DFT results

crystal & space group & method & remark & mixing energy relative to Sr2ZnAsBi and Sr2ZnSbBi in the Cmc21 structure [meV per atom] \\
\hline
ordered Sr2ZnSb0.5As0.5Bi & Cm, monoclinic & PET-OMat-S (machine-learned potential) & doubtful: the cell and its end members may not have kept one structure & 6.212 \\